First-principles data

Within HSE06, Cs2LiDyBr6 [P4/mmm, no. 123] (remark: doubtful: the run may have ended in a false, metastable or unconverged electronic or spin state) is found to have a calculated VBM–CBM gap of 0.0 eV.